{"formula": "Y3Rh2Sb3", "sg": "#166", "xc": "r²SCAN", "heat of formation [eV/atom]": -1.08}
{"formula": "GdIn3O6", "sg": "#164", "xc": "r²SCAN", "heat of formation [eV/atom]": -2.19}
{"formula": "CrGeV2O6", "sg": "#146", "xc": "r2SCAN+rVV10", "heat of formation [eV/atom]": -2.35}
{"formula": "GdGaO2", "sg": "#4", "xc": "r²SCAN", "heat of formation [eV/atom]": -2.72}
{"formula": "YCo2Cu3", "sg": "#65", "xc": "r²SCAN", "heat of formation [eV/atom]": -0.09}
{"formula": "Ru2CuSn", "sg": "#57", "xc": "r²SCAN", "heat of formation [eV/atom]": 0.13}
{"formula": "Al2Te2S", "sg": "#166", "xc": "r2SCAN+rVV10", "heat of formation [eV/atom]": -0.54}
{"formula": "Ni3(PO4)2", "sg": "Cmce", "xc": "r2SCAN+U", "heat of formation [eV/atom]": -1.97}